First-principles data

crystal	symmetry	system	functional	remark	result
amorphous In-Ga-Zn-O (In:Ga:Zn = 5:1:6)	-	O atom (bonded to 2 In and 2 Zn; 3.59 Å from the defect) at an O vacancy holding two H (charge 0; as two H on metals; the missing O was bonded to 2 In and 1 Ga; nearest metals Ga at 1.8 Å, In at 2.1 Å, Zn at 3.0 Å, In at 3.2 Å and Zn at 3.4 Å)	r2SCAN meta-GGA	not checked against measurements; a learned potential made the glass; includes a lasting rearrangement of the glass; with the core hole its sign may differ	initial-state contribution to the O 1s binding energy shift from the average over O atoms in the defect-free film -0.21 eV; change in the atom's initial-state O 1s binding energy on introducing the defect -0.16 eV
amorphous In2O3	-	In atom (bonded to 6 O at 2.06 to 2.40 Å), defect-free, quenched sample 4	r2SCAN meta-GGA	such values missed their lab check, which had only other elements; a learned potential made the glass; the sign means little, as η is near 1	indium-115 quadrupolar coupling C_Q 243 MHz; asymmetry parameter of the nuclear quadrupole interaction 0.94
freestanding (001)-oriented tetragonal HfO2 (P42/nmc) thin film with a thickness of 6 cation layers	-	indexed on a 3.6 × 3.6 × 5.2 Å cell, with 1 × (O replaced by 2 F) on each face per 25 Å² cell	HSE06 on r2SCAN+rVV10 geometries	not checked against measurements	parent-crystal ΔE vs. bulk monoclinic (P21/c) 154.7 meV per cation
TiN(111), with a full layer of O in the places of the next N, and H on one O in three	-	Cl atom (bonded to Ti of the surface; accepting an H bond from O; one of 2 alike) of reacted Cl2 (split into 2 × Cl (on Ti)), coverage 1.08 per nm²	r2SCAN+rVV10	an idealized termination; other products may be lower	length of the Cl-Ti bond to the substrate 2.31 Å; H···acceptor distance of the hydrogen bond accepted from O 2.16 Å; vertical offset Δz from the highest non-H atom of the pre-adsorption surface 2.8 Å
sublimation Zn4(C5H9O)4(Et)4(s) → Zn4(C5H9O)4(Et)4(g) (C5H9O has SMILES [O-]C1CCCC1)	-	molecular crystal, space group P21, 2 formula units per primitive cell	PBE0-D4//rev-vdW-DF2	the same calculation in rev-vdW-DF2 missed its lab check on differences between like compounds	sublimation energy at 0 K without ZPE 157.3 kJ/mol; latent heat of sublimation at 298 K, estimated by subtracting 2RT from the static energy 152.3 kJ/mol; ΔE_disp (D4 part of the static sublimation energy) 182.4 kJ/mol
a Si vacancy near the interface of SiO2 on Si(001) under 1.5% biaxial compression	-	7.7 Å into the Si from interface 1, at a site bonded to 4 Si	TASK	one site in one model; the same calculation in HSE06 missed its lab check	E(0/-1) − E_V, with E_V of Si 0.31 eV; E(-1/-2) − E_V, with E_V of Si 0.68 eV
Si(100)-(2×1), with one Cl on each dimer atom	-	etch step (*Si)2(*SiCl)Si• + CF4(g) → (*Si)2(*SiCl)SiF + CF3(g) (the dangling bond taking F from CF4), 1.18 nm² cell	r2SCAN+rVV10	its k-points omit Γ, so the gap may be too wide	slab valence band maximum (VBM) including surface states, relative to vacuum, before reaction -6.07 eV; E_LUMO − E_vac of the slab before reaction -4.94 eV; slab HOMO energy vs. vacuum after reaction, with any gas-phase product removed -6.27 eV
MoP2	Cmc2_1	-	rev-vdW-DF2	not checked against measurements	harmonic formation enthalpy at 298 K relative to solid Mo and black P -0.553 eV/atom
CH3C(O)CHCCH2 adsorbed on Si-terminated NiSi2(111)	-	-	rev-vdW-DF2	this method missed its lab check	binding energy to the surface (negative if bound) -2.82 eV; formation energy referenced to gas-phase CH4, H2O and H2 4.46 eV
single adatom of Ru on a one-layer-thick MoS2 sheet	-	unreacted with the surface	GGA-PBEsol	the same calculation in r2SCAN+rVV10 missed its lab check	binding energy relative to the free atom (positive = bound) 3.76 eV
amorphous In-Ga-Zn oxide (In:Ga:Zn = 1:3:2)	-	Zn atom (bonded to 4 O; 3.67 Å from the defect) at an O vacancy holding one H (charge -1; as H on metal; the missing O was bonded to 1 In and 2 Ga; nearest metals Ga at 1.5 Å, Ga at 1.7 Å, In at 2.7 Å, Zn at 3.1 Å and In at 3.5 Å)	LAK on r2SCAN geometries	such values missed their lab check; a learned potential made the glass; metals trap two of the electrons, and in HSE06 such forms are almost never as stable as charge +1	⁶⁷Zn quadrupolar coupling constant C_Q -30.1 MHz
self-trapped holes (peroxide, charge state +2) in amorphous In-Zn-O (In:Zn = 2:1)	-	on atoms within a few Å of an O site at the top of the valence band, originally bonded to Zn at 1.89 Å, Zn at 1.90 Å, Zn at 1.94 Å, Zn at 2.02 Å	r2SCAN meta-GGA	a learned potential made the glass; not checked against measurements, and a related check on crystals missed; a single hole may be bound too weakly; one site in one model; includes a lasting rearrangement of the glass; a lower form of another sort isn't counted	(2+/+) charge transition level below the CBM 0.58 eV; (2+/+) charge transition level above the VBM 0.31 eV
gaseous BCl3(C2H4)	-	-	PBE0-D3(BJ)	-	B-L bond length (L bound through Cl) 1.738 Å; B-L bond length (L bound through C) 3.428 Å; intrinsic atomic orbital partial charge on the central boron 0.15 e; Bader charge of the central B atom 2.08 e
amorphous Si3N4 with 4.3 NH2 and 4.3 NH per nm²	-	surface N atom (bonded to 2 H and Si, and to Zr of the adsorbate; donating 2 H bonds to N; 0.8 Å below the adsorbate-free surface's top heavy atom) beside intact adsorbed Zr(NMe2)4, coverage 0.86 per nm²	HSE06 ΔSCF on r2SCAN+rVV10 geometries	its lab check passed, but had no case like this; one small patch, and a learned potential made the glass; the surface is metastable, as it has a lower form; partly dissociated, with a bond stretched by over 18%; a bond of the surface opens	N 1s binding energy (referenced to the vacuum level of the adsorbate-free surface, calibrated to one measured line) 402.46 eV; E_B(N 1s) − E_B(substrate N 1s) 1.39 eV
amorphous SiO2 with 2.1 OSiMe3 and 2.1 OH per nm²	-	surface C atom (bonded to 3 H, and to C of the adsorbate; 0.3 Å below the adsorbate-free surface's top heavy atom) beside reacted acetic acid (turned into C3H7O2 (with CH3 from the slab, on Si)), coverage 0.69 per nm²	r2SCAN+rVV10	one small patch, and a learned potential made the glass; the surface is metastable, as it has a lower form; other products may be lower	internuclear distance of the carbon-hydrogen bond 1.09 Å; bond distance r(C–C) to the adsorbate 1.52 Å
4H-CSi	P6_3mc	interstitial boron (B_i), 4H polytype, charge +1	r2SCAN meta-GGA	-	B-C bond length (3 nearest C atoms) 1.74 Å; B–C stretching force constant for the 3 nearest C neighbors 4.1 eV/Å²; B-Si bond length (3 nearest Si atoms) 2.21 Å; B–Si stretching force constant for the 3 nearest Si neighbors 5.8 eV/Å²; B–Si distance (4th to 6th nearest Si atoms) 2.26 Å; B–Si stretching force constant for the 4th to 6th nearest Si atoms 2.3 eV/Å²